First-principles data

Task: estimate the LDA result for ZnBeS2 in Pmn21, no. 31.
Answer: formation energy per atom -1.0 eV atom⁻¹